| Formula | Symmetry | Functional | Calculated least direct gap [eV] | Calculated band gap with spin-orbit coupling [eV] |
|---|---|---|---|---|
| PdCu₂K₂Br₆ | C2/m | HSE | 1.81 | 1.66 |